Computed values

HISS + one-dimensional multiphonon theory with HSE06 coupling run on monoclinic zirconia (space group P21/c), Y at the Zr position, total magnetic moment 1 μB for q = 0 and 0 μB for q = -1 (remark: the same atoms are lower as another defect; the host also self-traps holes; from an extrapolated curve; near or past the s-wave limit, so it only shows fast capture; such values missed their lab check badly, and real capture can be far faster) finished: hole trapping cross-section at 300 K, direct multiphonon mechanism, trap charge -1 before capture = 1.1e-12 cm²
DD-r²SCAN + one-dimensional multiphonon theory with HSE06 coupling run on 4H-SiC (space group P63mc), vacancy of Si next to interstitial H, on the hexagonal site of Si, net spin 1 μB at charge 0 and 2 μB at charge -1 (remark: may be a broken-symmetry spin state; the spin is unsure; other routes probably dominate; such values missed their lab check badly, and real capture can be far faster) finished: hole trapping cross-section at 300 K, direct multiphonon mechanism, trap charge -1 before capture = 5.3e-22 cm²
HSE06 + one-dimensional multiphonon theory run on rutile TiO2 (space group P42/mnm), Al on Ti's site, net spin 1 μB at charge 0 and 0 μB at charge -1 (remark: depends on the cell's size; the host also self-traps holes; from an extrapolated curve; other routes probably dominate; such values missed their lab check badly, and real capture can be far faster) finished: hole trapping cross-section at 300 K, direct multiphonon mechanism, trap charge -1 before capture = 2.4e-16 cm², hole trapping cross-section at 150 K, direct multiphonon mechanism, trap charge -1 before capture = 6.8e-18 cm², hole trapping cross-section at 450 K, direct multiphonon mechanism, trap charge -1 before capture = 1.1e-15 cm², direct multiphonon rate coefficient for hole capture at T = 300 K into the defect with initial charge q = -1 = 1.7e-09 cm³/s, activation energy of the hole capture cross section near 300 K for charge state -1 = 0.11 eV
DD-r²SCAN + one-dimensional multiphonon theory with HSE06 coupling run on rutile germanium dioxide (space group P42/mnm), Cd at the Ge position, total magnetic moment 1 μB for q = -1 and 0 μB for q = -2 (remark: from an extrapolated curve; other routes probably dominate; such values missed their lab check badly, and real capture can be far faster) finished: hole trapping cross-section at 300 K, direct multiphonon mechanism, trap charge -2 before capture = 5.4e-23 cm²
DD-r²SCAN + one-dimensional multiphonon theory with HSE06 coupling run on monoclinic hafnium oxide, Lu at the Hf position next to F at the O position, at the O site with 3 Hf neighbors (average distance 2.08 Å), spin moment 1 μB in the +1 charge state and 0 μB in the 0 charge state (remark: the host also self-traps holes; from an extrapolated curve; near or past the s-wave limit, so it only shows fast capture; such values missed their lab check badly, and real capture can be far faster) finished: hole trapping cross-section at 300 K, direct multiphonon mechanism, trap charge 0 before capture = 1.6e-14 cm²
DD-r²SCAN + one-dimensional multiphonon theory with HSE06 coupling run on alpha-gallium nitride, Ga vacancy defect next to Be at the Ga position, net magnetization 1 μB (q = +1), 0 μB (q = 0), metastable geometry for q = 0 (remark: the same atoms are lower as another defect; other routes probably dominate; such values missed their lab check badly, and real capture can be far faster) finished: direct multiphonon electron capture cross-section at 300 K, charge state +1 = 2e-19 cm²
HSE06 + one-dimensional multiphonon theory run on α-Al2O3 (space group R-3c), interstitial Ta, net spin 2 μB at charge +1 and 1 μB at charge 0 (remark: other routes probably dominate; such values missed their lab check badly, and real capture can be far faster) finished: direct multiphonon electron capture cross-section at 300 K, charge state +1 = 4.2e-15 cm², direct multiphonon electron capture cross-section at 150 K, charge state +1 = 8.5e-15 cm², direct multiphonon electron capture cross-section at 450 K, charge state +1 = 2.6e-15 cm², electron trapping coefficient at 300 K via direct multiphonon emission, trap charge state +1 prior to capture = 7.8e-08 cm³/s, activation energy of the electron capture cross-section near 300 K, charge state +1 = -0.03 eV
DD-r²SCAN + one-dimensional multiphonon theory with HSE06 coupling run on 2H-aluminum nitride, interstitial H atom next to B at the Al position, total magnetic moment 0 μB for q = +1 and 1 μB for q = 0 (remark: one charge is never the lowest (negative U); other routes probably dominate; such values missed their lab check badly, and real capture can be far faster) finished: direct multiphonon electron capture cross-section at 300 K, charge state +1 = 3.5e-17 cm²
HISS + one-dimensional multiphonon theory with HSE06 coupling run on ordered Hf0.5Zr0.5O2 (space group Pc), C at the O position, 2Hf+2Zr-coordinated O site (mean 2.19 Å), net spin polarization 1 μB in the -1 charge state and 0 μB in the -2 charge state (remark: one charge is never the lowest (negative U); such values missed their lab check badly, and real capture can be far faster) finished: direct multiphonon electron capture cross-section at 300 K, charge state -1 = 5.1e-24 cm²
HSE06 + one-dimensional multiphonon theory run on tetragonal rutile tin dioxide, Mo at the Sn position, total magnetic moment 0 μB for q = +2 and 1 μB for q = +1 (remark: other routes probably dominate; depends on where the coupling is taken; such values missed their lab check badly, and real capture can be far faster) finished: hole trapping cross-section at 300 K, direct multiphonon mechanism, trap charge +1 before capture = 4.5e-21 cm², hole trapping cross-section at 150 K, direct multiphonon mechanism, trap charge +1 before capture = 4e-22 cm², hole trapping cross-section at 450 K, direct multiphonon mechanism, trap charge +1 before capture = 1.4e-20 cm², direct multiphonon rate coefficient for hole capture at T = 300 K into the defect with initial charge q = +1 = 4.4e-14 cm³/s, activation energy of the hole capture cross section near 300 K for charge state +1 = 0.08 eV
HISS + one-dimensional multiphonon theory with HSE06 coupling run on diamond cubic silicon (space group Fd-3m), interstitial F atom next to As at a substitutional site, total magnetic moment 0 μB for q = +2 and 1 μB for q = +1 (remark: one charge is never the lowest (negative U); the pair isn't bound at some charges; such values missed their lab check badly, and real capture can be far faster) finished: hole trapping cross-section at 300 K, direct multiphonon mechanism, trap charge +1 before capture = 1.7e-20 cm²
DD-r²SCAN + one-dimensional multiphonon theory with HSE06 coupling run on monoclinic InGaZnO4 (IGZO) (space group P2/m), In vacancy defect next to Sn at the Ga position, with an ordered cation distribution, In sublattice site surrounded by 6 O at 2.19 Å on average, net spin moment 2 μB when the charge is +2 and 1 μB when it is +1 (remark: the same atoms are lower as another defect; from an extrapolated curve; other routes probably dominate; such values missed their lab check badly, and real capture can be far faster) finished: direct multiphonon electron capture cross-section at 300 K, charge state +2 = 1.8e-19 cm²
HISS + one-dimensional multiphonon theory with HSE06 coupling run on tetragonal strontium titanate (space group I4/mcm), Mn at the Ti position, total magnetic moment 3 μB for q = 0 and 4 μB for q = -1 (remark: the carrier changes its orbital on the way; depends on the cell's size; may include a distortion of the host itself; other routes probably dominate; such values missed their lab check badly, and real capture can be far faster) finished: hole trapping cross-section at 300 K, direct multiphonon mechanism, trap charge -1 before capture = 1.4e-17 cm²
DD-r²SCAN + one-dimensional multiphonon theory with HSE06 coupling run on wurtzite zinc oxide, C at the O position, total magnetic moment 3 μB for q = +1 and 2 μB for q = 0 (remark: one charge is never the lowest (negative U); from an extrapolated curve; other routes probably dominate; depends on where the coupling is taken; such values missed their lab check badly, and real capture can be far faster) finished: direct multiphonon electron capture cross-section at 300 K, charge state +1 = 9.6e-18 cm²
r²SCAN + one-dimensional multiphonon theory with HSE06 coupling run on monoclinic gallium oxide, Ga vacancy defect next to Hf at the Ga position, first Ga site 4-coordinate by O, mean 1.84 Å, second Ga site 4-coordinate by O, mean 1.84 Å, spin-only moments 1 μB (charge -1) and 0 μB (charge -2), charge -2 in a higher-lying local minimum (remark: it has rearranged away from the named sites; one charge is never the lowest (negative U); the carrier moves to other atoms on the way, and a lower barrier may exist; the host also self-traps holes; other routes probably dominate; such values missed their lab check badly, and real capture can be far faster) finished: hole trapping cross-section at 300 K, direct multiphonon mechanism, trap charge -2 before capture = 5.4e-15 cm²
DD-r²SCAN + one-dimensional multiphonon theory with HSE06 coupling run on cubic zinc sulfide, P at the S position, total magnetic moment 1 μB for q = +2 and 0 μB for q = +1 (remark: one charge is never the lowest (negative U); from an extrapolated curve; such values missed their lab check badly, and real capture can be far faster) finished: hole trapping cross-section at 300 K, direct multiphonon mechanism, trap charge +1 before capture = 9.7e-18 cm²